First-principles data

r2SCAN+rVV10 run on C₄₄H₂₈LiN₄ in P1̄ finished: main component Vzz of the EFG tensor at Li = 0.44 ×10²¹ V/m², EFG asymmetry parameter η at the Li site = 0.12, magnitude of the Li quadrupole coupling constant = 0.430 MHz, highest nuclear quadrupole resonance frequency of lithium = 0.215 MHz
r2SCAN meta-GGA run on Zr₄MnNiP₂ in Pm finished: main component Vzz of the EFG tensor at Mn = 3.51 ×10²¹ V/m², EFG asymmetry parameter η at the Mn site = 0.63, magnitude of the Mn quadrupole coupling constant = 28.0 MHz, highest nuclear quadrupole resonance frequency of manganese = 7.87 MHz, main component Vzz of the EFG tensor at Ni = 2.19 ×10²¹ V/m², EFG asymmetry parameter η at the Ni site = 0.48
r2SCAN meta-GGA run on K₂Be₂Si₆O₁₅ in Cmc2₁ finished: main component Vzz of the EFG tensor at Be = -0.34 ×10²¹ V/m², EFG asymmetry parameter η at the Be site = 0.42, magnitude of the Be quadrupole coupling constant = 0.440 MHz, highest nuclear quadrupole resonance frequency of beryllium = 0.226 MHz
r2SCAN meta-GGA run on CaSb₃F₁₅ in P2₁2₁2₁ finished: main component Vzz of the EFG tensor at Ca = -0.87 ×10²¹ V/m², EFG asymmetry parameter η at the Ca site = 0.91, magnitude of the Ca quadrupole coupling constant = 0.860 MHz, highest nuclear quadrupole resonance frequency of calcium = 0.168 MHz
r2SCAN meta-GGA run on SrGeIrO₆ in P3̄1c finished: main component Vzz of the EFG tensor at Sr = -6.02 ×10²¹ V/m², EFG asymmetry parameter η at the Sr site = 0.04, magnitude of the Sr quadrupole coupling constant = 44.4 MHz, highest nuclear quadrupole resonance frequency of strontium = 7.40 MHz, main component Vzz of the EFG tensor at Ge = 1.57 ×10²¹ V/m², EFG asymmetry parameter η at the Ge site = 0.10
r2SCAN+U run on MnSc3O7 in P21 finished: main component Vzz of the EFG tensor at Mn = -2.40 ×10²¹ V/m², EFG asymmetry parameter η at the Mn site = 0.97, magnitude of the Mn quadrupole coupling constant = 19.2 MHz, highest nuclear quadrupole resonance frequency of manganese = 5.09 MHz
r2SCAN meta-GGA run on Y₂RhAuIn₄ in Amm2 finished: main component Vzz of the EFG tensor at Rh = 4.00 ×10²¹ V/m², EFG asymmetry parameter η at the Rh site = 0.53
r2SCAN+rVV10 run on KBiSnCl₆ in P4₂nm finished: main component Vzz of the EFG tensor at K = 0.39 ×10²¹ V/m², EFG asymmetry parameter η at the K site = 0.71, magnitude of the K quadrupole coupling constant = 0.572 MHz, highest nuclear quadrupole resonance frequency of potassium = 0.309 MHz, main component Vzz of the EFG tensor at Bi = 6.10 ×10²¹ V/m², EFG asymmetry parameter η at the Bi site = 0.31
r2SCAN+rVV10 run on C₁₁H₁₂ClNO₄ in P1̄ finished: main component Vzz of the EFG tensor at N = 2.79 ×10²¹ V/m², EFG asymmetry parameter η at the N site = 0.29, magnitude of the N quadrupole coupling constant = 1.38 MHz, highest nuclear quadrupole resonance frequency of nitrogen = 1.13 MHz, main component Vzz of the EFG tensor at Cl = 3.72 ×10²¹ V/m², EFG asymmetry parameter η at the Cl site = 0.96
r2SCAN+U run on LaTiSi₂O₇ in C2 finished: main component Vzz of the EFG tensor at La = -22.9 ×10²¹ V/m², EFG asymmetry parameter η at the La site = 0.94, magnitude of the La quadrupole coupling constant = 114 MHz, highest nuclear quadrupole resonance frequency of lanthanum = 22.1 MHz, main component Vzz of the EFG tensor at Ti = 3.49 ×10²¹ V/m², EFG asymmetry parameter η at the Ti site = 0.14
r2SCAN meta-GGA run on Au₂RhIn in I4̄m2 finished: main component Vzz of the EFG tensor at Rh = 2.40 ×10²¹ V/m², EFG asymmetry parameter η at the Rh site = 0.00, main component Vzz of the EFG tensor at In = -4.73 ×10²¹ V/m², EFG asymmetry parameter η at the In site = 0.00, magnitude of the In quadrupole coupling constant = 88.4 MHz, highest nuclear quadrupole resonance frequency of indium = 14.7 MHz
r2SCAN meta-GGA run on Nb2V3Ni in P63/mmc finished: main component Vzz of the EFG tensor at Nb = -2.47 ×10²¹ V/m², EFG asymmetry parameter η at the Nb site = 0.00, magnitude of the Nb quadrupole coupling constant = 19.1 MHz, highest nuclear quadrupole resonance frequency of niobium = 3.19 MHz, main component Vzz of the EFG tensor at V = -2.75 ×10²¹ V/m², EFG asymmetry parameter η at the V site = 0.51
r2SCAN+rVV10 run on MgSn₂Se₄ in C2 finished: main component Vzz of the EFG tensor at Mg = -1.45 ×10²¹ V/m², EFG asymmetry parameter η at the Mg site = 0.75, magnitude of the Mg quadrupole coupling constant = 6.97 MHz, highest nuclear quadrupole resonance frequency of magnesium = 1.92 MHz
r2SCAN meta-GGA run on Ba₈RhAg₂Au in P2/m finished: main component Vzz of the EFG tensor at Rh = -1.57 ×10²¹ V/m², EFG asymmetry parameter η at the Rh site = 0.33, main component Vzz of the EFG tensor at Ag = 2.29 ×10²¹ V/m², EFG asymmetry parameter η at the Ag site = 0.63
r2SCAN meta-GGA run on Hf5Al in Cmmm finished: main component Vzz of the EFG tensor at Al = 0.83 ×10²¹ V/m², EFG asymmetry parameter η at the Al site = 0.05, magnitude of the Al quadrupole coupling constant = 2.94 MHz, highest nuclear quadrupole resonance frequency of aluminum = 0.882 MHz
r2SCAN meta-GGA run on CaCu2Zn3 in P6/mmm finished: main component Vzz of the EFG tensor at Ca = 2.22 ×10²¹ V/m², EFG asymmetry parameter η at the Ca site = 0.00, magnitude of the Ca quadrupole coupling constant = 2.19 MHz, highest nuclear quadrupole resonance frequency of calcium = 0.470 MHz, main component Vzz of the EFG tensor at Cu = -1.18 ×10²¹ V/m², EFG asymmetry parameter η at the Cu site = 0.00